DFT results

Q: What does r2SCAN give for trivanadium tetrasulfide in C2/m?
A: The shear modulus is 64 GPa and the Young's modulus E is 154 GPa.

Q: What does r2SCAN give for the (10-1) surface of silver selenide in P2₁/c?
A: The specific surface energy is 0.3 J/m2.

Task: estimate the HSE06 result for Na₂BaO₂ in P-3m1.
Answer: calculated Eg (direct) 4.46 eV

Task: estimate the r2SCAN result for SrNbCN in P4/nmm.
Answer: ρ 5.32 g/cm3, energy relative to competing phases 36 meV per atom, cohesive energy 6.01 eV atom⁻¹ and Fermi-level density of states 0.09 per eV per atom

Task: estimate the r2SCAN result for BaPd3Si in Imma.
Answer: bulk modulus B0 94 GPa

Task: estimate the derived from a search for surface states (r²SCAN) result for barium pyroarsenate in C2/c.
Answer: surface-to-bulk band gap ratio (semilocal DFT) 93 %

Q: What does r2SCAN give for MgNb₄C₂ in P6₃/mmc?
A: The net magnetic moment μ is 0.0 μ_B/atom.

Task: estimate the HSE06 result for SrBe₂As₂ in I4/mmm.
Answer: calculated bandgap energy 1.3 eV

Q: What does r²SCAN+rVV10 give for La₅RhTe₄ in P4/nmm?
A: The bulk modulus B0 is 57 GPa.

Task: estimate the r2SCAN result for the (10-17) surface of Mo₃N₂ in R-3m.
Answer: specific surface energy 2.7 J/m2

Task: estimate the HSE06 result for La₂Ce₄O₁₁ in C2/m.
Answer: calculated bandgap energy 3.3 eV

Q: What does r2SCAN give for LiLaCo₂O₅ in P2₁/m?
A: The shear modulus is 64 GPa and the Young's modulus E is 169 GPa.